First-principles data

## amorphous SiO2 with 4.1×10¹⁴ OH/cm², reaction O-H* + Si2H6 → O-SiH3* + SiH4 (first ligand exchange), 1.45 nm² cell
transition-state theory on ωB97M-V//r2SCAN+rVV10 with a CCSD(T) cluster correction results
remark: r2SCAN+rVV10 missed its lab check on barriers; one patch of a glass that a learned potential made
log10 of the rate constant in s⁻¹ from the adsorbed state at 300 °C: -6.0
log10 of the rate constant in s⁻¹ from the adsorbed state at 400 °C: -3.4

## clean Si(001)-2×1 with rebonded SB steps, reaction NH3(g) → NH2* + H* (dissociative adsorption) at two neighbouring rebonded atoms at a step's foot (bare Si and bare Si), 4.73 nm² cell
transition-state theory on r2SCAN+rVV10 results
remark: this method missed its lab check on barriers; its electronic state is in doubt; other bonds change too; the steps were kept buckled, though a level form with spins is lower in some methods
log10 of the rate constant in s⁻¹ from the adsorbed state at 400 °C: 8.9
log10 of the rate constant in s⁻¹ from the adsorbed state at 600 °C: 9.7
log10 of the rate constant in s⁻¹ from the adsorbed state at 800 °C: 10.2
log10 of the rate constant in s⁻¹ from the adsorbed state at 1000 °C: 10.5

## otherwise H-terminated Si(001)-(2×1), reaction Si3H8(g) → SiH(SiH3)2* + H* (dissociative adsorption; SiH(SiH3)2 goes to the Ge atom and H to the Si atom) at the two atoms of one dimer (bare Si and bare Ge), 2.36 nm² cell
transition-state theory on r2SCAN+rVV10 results
remark: this method missed its lab check on barriers
log10 of the rate constant in s⁻¹ from the adsorbed state at 800 °C: 11.1
log10 of the rate constant in s⁻¹ from the adsorbed state at 1000 °C: 11.3